Calculated properties

formula, symmetry, system, theory, remark, result, experiment
orthorhombic GaAl3BAs5, "Imm2, No. 44", "(100) slab, film 3.9 angstroms in thickness", DFT (PBEsol), -, mean distance to the nearest neighbour 2.290 Å; distance between the film's outermost nuclei 4.008 Å; shortest distance between two atoms 1.994 Å, -
monoclinic Sn2Si3Ge2C, "Pm, No. 6", -, r2SCAN meta-GGA, -, density of states within about 0.4 eV of the Fermi level 0.114 states/eV per atom; energy of mixing from Sn2Ge5C and Sn2Si5C in the Pm structure -19.65 meV/atom, -
B2 ScZn, Pm-3m, -, r2SCAN+D3(BJ)-ATM, -, density of states within about 0.4 eV of the Fermi level 0.742 states/eV per atom, -
tetragonal In3Al2AsSb4, "I-4m2, No. 119", -, DFT (PBEsol), -, elastic constant C44 30.49 GPa; Poisson's ratio (Hill average) 0.290; Vickers hardness (empirical estimate) 3.596 GPa; longitudinal speed of sound in a polycrystal 3.951 km/s; transverse speed of sound in a polycrystal 2.147 km/s; elastic Debye temperature 227.3 K, -
orthorhombic CsYHgSe3, "Cmcm, No. 63", "(110) slab, film 4.1 angstroms in thickness", r2SCAN meta-GGA, -, surface energy 0.45 J/m2, -
tetragonal Ti2VGe2, "P4/mbm, No. 127", "(101) slab, film 9.3 angstroms in thickness", HSE06 hybrid DFT, -, theoretical band gap 0.00 eV, -
Mg8SiSn3, -, "(111) surface slab, thickness of about 12 Å, with substitution of the outermost Mg by Hg", HLE16, doubtful, work function 4.87 eV, -
cubic PdSnS, "P2_13, No. 198", "(001) slab, film 6.1 angstroms in thickness", SCAN+rVV10, -, theoretical band gap 0.21 eV, -
ZrGeO4, I41/a, "Ni substituting for Ge, 1 in 4", PBEsol+SOC, -, "net spin moment of the cell 1.995 μB; largest spin moment on one atom 1.230 μB; largest orbital moment on one atom, in size 0.041 μB", -
monoclinic Sr4As2ClBr, "P2/m, No. 10", -, HSE06 hybrid DFT, -, mean distance from As to its 6 nearest neighbours 3.058 Å, -
tetragonal La2Sc2BiSb, "I4mm, No. 107", -, AM05, -, bulk modulus 63 GPa, -
Ga3AlN4, R3m, "(11-20) surface, 4.7 Å film", HSEsol+SOC, -, theoretical band gap 2.46 eV, "Al0.25Ga0.75N (alloy, amorphous): optical gap 4.1 eV (film, from transmission cutoff near 300 nm, UV-visible transmission)"
MoSn3S4Te4, Cm, -, rMS-RPBEl, -, density of states within about 0.4 eV of the Fermi level 0.484 states/eV per atom, -
trigonal SrPtWO6, "P312, No. 149", "(11-20) slab, film 5.2 angstroms in thickness", HSE06 hybrid DFT, "doubtful: a missing or small moment may come from starting with too little spin, or none", electron affinity 5.29 eV, -
trigonal W3VS7Se, "P3m1, No. 156", "substitutional bromine impurity at the selenium site, 1 out of 4", r2SCAN meta-GGA, doubtful: it includes the strain energy of another functional's geometry, substitution energy 1.14 eV, -
orthorhombic Ta2NbAsP2, "Amm2, No. 38", "(010) slab, film 10.0 angstroms in thickness", vdW-DF, -, density of states within about 0.2 eV of the Fermi level 0.335 states/eV per atom, -
InAl2NAs2, Cm, "S substituting for N, 1 in 6", r2SCAN+rVV10, -, substitution energy -0.55 eV, -
orthorhombic NiSi, "Pmmn, No. 59", "substitutional manganese impurity at the silicon site, 1 out of 16", DFT-LDA, -, density of states within about 0.4 eV of the Fermi level 0.295 states/eV per atom; spin polarisation near the Fermi level -11.79 %; net spin moment of the cell 3.961 μB; largest spin moment on one atom 3.166 μB, -
ZrMoGe, Pnma, -, r2SCAN meta-GGA, -, volume 17.5 Å³/atom, -
MgIn2Po4, I-42m, -, DFT-LDA, -, theoretical band gap 0.00 eV, -
tetragonal Mg5IrPd4, "P4/mmm, No. 123", -, HSE06 hybrid DFT, -, theoretical band gap 0.00 eV, -
tetragonal CaPt2AlGe, "P4/nmm, No. 129", -, r2SCAN meta-GGA, -, volume 18.6 Å³/atom, -
hexagonal Ca3WN3, "P6_3/m, No. 176", -, DFT (PBEsol), -, theoretical band gap 0.00 eV, -
Y3N2, R-3m, "(11-20) surface, 6.9 Å film", r2SCAN+SOC, doubtful: it includes the strain energy of another functional's geometry, surface energy 1.39 J/m2, -